At the a fit to the RPA's screening (on r2SCAN's bands) level, Cd3SnSe5 (C222) shows an inverse range of the screening of 1.17 Å⁻¹.

At the a fit to the RPA's screening (on r2SCAN's bands) level, tetragonal ordered AgIn0.5Al0.5Te2 (I-4) shows an inverse range of the screening of 1.15 Å⁻¹.

At the a fit to the RPA's screening (on r2SCAN's bands) level, fresnoite (Ba2TiSi2O8) shows an inverse range of the screening of 1.38 Å⁻¹.

At the a fit to the RPA's screening (on r2SCAN's bands) level, monoclinic HgAlS2 (C2/m) shows an inverse range of the screening of 1.23 Å⁻¹.